Simulation summary

Crystal & Symmetry & Functional & Computed band gap [eV] \\
\hline
As1 Te2 & P-3m1, No. 164 & r2SCAN+D4 & 0.00 \\
Ag1 Cu3 O2 & Ibam, No. 72 & r2SCAN+U & 0.66 \\
Co1 Cu1 O2 & P6$_{3}$/mmc, No. 194 & r2SCAN+U & 1.70 \\
NiMn5O12 & Cmmm & r2SCAN+U & 0.16 \\